The reaction C8H18O3P* + H2O → OctPO3H2 + OH* at a full inhibitor layer of octylphosphonic acid (bound by OctPO3H2 + OH* → PC8H17O3* + H* + H2O; 5.0 per nm²) on a-HfO$_{2}$ with a surface OH coverage of 6.7 per nm² (1.19 nm² supercell, gas pressure 10 Pa) was studied in transition-state theory on optB88-vdW//r²SCAN+rVV10 (remark: r2SCAN+rVV10 missed its lab check on layers' densities and losses; a higher saddle may lie on the way; an unconfirmed saddle; one patch of a glass that a learned potential made; other bonds change too; the top comes before the co-reactant splits; with estimated vibrations), where its Arrhenius activation energy of the reaction from the adsorbed state (250 °C) equals 0.62 eV, its log10 of the rate constant of the reaction from the adsorbed state in s⁻¹ (250 °C) equals 9.1, its log10 of the reverse rate constant in s⁻¹ (250 °C) equals 12.3 and its log10 of the reaction probability per collision (250 °C) equals -13.5.
Within transition-state theory on rev-vdW-DF2//r²SCAN+rVV10, the reaction Si-H* + Hf(OiPr)4 → Si-OiPr* + HfH(OiPr)3 (Hf(OiPr)4 = tetraisopropoxohafnium) on H-terminated Si(100)-(2×1), one H per surface dimer atom (2.36 nm² supercell, gas pressure 10 Pa) (remark: not checked against measurements) is found to have a Arrhenius activation energy of desorption of the gaseous product (250 °C) of 0.89 eV and a log10 of the rate constant of desorption of the gaseous product in s⁻¹ (250 °C) of 11.1.
The reaction O-H* + Ru(tmm)(CO)3 → O-Ru(CO)3(tmm·H)* (Ru(tmm)(CO)3 = tricarbonyl(trimethylenemethane)ruthenium) at a full inhibitor layer of (dimethylamino)dimethyl(3,3,3-trifluoropropyl)silane (bound by SiMe2(C2H4CF3)(NMe2) + H* → SiC5H10F3* + C2H7N; 2.1 per nm²), less one molecule per cell, on a-SiO$_{2}$ with a surface OH coverage of 4.1 per nm² (A = 1.45 nm² per cell) was studied in HSE06-D3(BJ)//r²SCAN+rVV10 (remark: not checked against measurements; one patch of a glass that a learned potential made; the slab has a lower form), where its transition-state energy (relative to the separated reactants) equals 0.73 eV, its activation barrier (from the adsorbed state) equals 1.48 eV, its shift of the transition-state energy by the inhibitor (inhibited less uninhibited surface, each at its best site) equals 0.61 eV and its reaction energy (from the separated reactants to the adsorbed products) equals -0.57 eV.
The reaction MoH(C5H5)2* + H2 → MoH2(C5H5)* + CpH on TiN(111), with a full layer of O in the places of the next N, and H on one O in three, carrying the product of O-H* + MoCp2H2 → O-MoH(C5H5)2* + H2 (A = 0.93 nm² per cell) was studied in r²SCAN+rVV10 (remark: not checked against measurements; the precursor's own reaction is doubtful; the reference surface relaxed to a lower form), where its reaction energy (from the separated reactants to the separated products) equals -0.06 eV.
Within rev-vdW-DF2//r²SCAN+rVV10, the reaction [C5H14NSi]* + HfCl4 → Cl* + [C5H14NSi]HfCl3* at a full inhibitor layer of (dimethylamino)trimethylsilane (bound by SiMe3(NMe2) → SiC5H14N* + ½ H2; 2.2 per nm²) on clean Ru(10-10) (A = 0.92 nm² per cell) (remark: not checked against measurements; from a constrained structure, not a true saddle; its electronic state is in doubt; r2SCAN+rVV10's magnetism here may be an artefact) is found to have a transition-state energy (relative to the separated reactants) of -0.30 eV and an activation barrier (from the adsorbed state) of 0.41 eV.
The reaction C6H11O* + H2O → C6H12O + OH* at a full inhibitor layer of 3-hexyne (bound by hexyne + H* → C6H11*; 2.8 per nm²) on OH-covered wurtzite CoO(0001) (5.7 bridging OH/nm²) as a model for the native oxide on Co (1.40 nm² supercell, gas pressure 10 Pa) was studied in transition-state theory on rev-vdW-DF2//r²SCAN+rVV10 (remark: r2SCAN+rVV10 missed its lab check on layers' densities and losses; a higher saddle may lie on the way; includes a rearrangement of the surface; the top comes before the co-reactant splits; this method nearly closes the oxide's gap), where its Arrhenius activation energy of the reaction from the adsorbed state (250 °C) equals 1.33 eV and its log10 of the rate constant of the reaction from the adsorbed state in s⁻¹ (250 °C) equals 0.5.
Within optB88-vdW//r²SCAN+rVV10, the reaction MoO2Cl2 → MoOCl2* + O* at a full inhibitor layer of ethanol (bound by EtOH → C2H5O* + ½ H2; 6.7 per nm²), less one molecule per cell, on bare W(110) (1.48 nm² cell) (remark: not checked against measurements; other bonds change too; the reference layer relaxed to a lower form) is found to have a reaction energy (from the separated reactants to the adsorbed products) of -3.45 eV.
Within optB88-vdW//r²SCAN+rVV10, the reaction SiH3(NSi2H6) → SiH2(NSi2H6)* + H* at a full inhibitor layer of butanethiol (bound by BuSH → C4H9S* + ½ H2; 6.1 per nm²) on clean Cu(111) (A = 1.48 nm² per cell) (remark: not checked against measurements; a surface atom is drawn up, over an unknown barrier; from a constrained structure, not a true saddle) is found to have a transition-state energy (relative to the separated reactants) of 2.49 eV, an activation barrier (from the adsorbed state) of 2.98 eV and a shift of the transition-state energy by the inhibitor (inhibited less uninhibited surface, each at its best site) of 2.71 eV.
The reaction Ru(C6H6)(chd·H)* + H2 → Ru(chd·H)(H2)* + C6H6 (with the co-reactant's H-H bond parted) on amorphous WO3 with 4.1 OH per nm² (a model of tungsten's native oxide), carrying the product of O-H* + Ru(C6H6)(chd) → O-Ru(C6H6)(chd·H)* (A = 1.46 nm² per cell) was studied in HSE06-D3(BJ)//r²SCAN+rVV10 (remark: not checked against measurements; one patch of a glass that a learned potential made), where its reaction energy (from the separated reactants to the separated products) equals 0.18 eV.
Within transition-state theory on optB88-vdW//r²SCAN+rVV10, trimethoxy(propyl)silane adsorbed on β-Si3N4(0001) with 6.0 OH and 6.0 NH per nm² (1.50 nm² cell, gas at 10 Pa) (remark: not checked against measurements; the slab has a lower form) is found to have a log10 of the equilibrium fractional coverage by the intact molecule, ignoring reactions (250 °C) of -4.4.
Methoxo(methyl)bis(methylcyclopentadienyl)hafnium adsorbed on clean Pt(111) (A = 1.07 nm² per cell) was studied in RPBE//r²SCAN+rVV10 (remark: not checked against measurements; its electronic state is in doubt), where its molecular adsorption energy (negative if bound) equals 0.00 eV.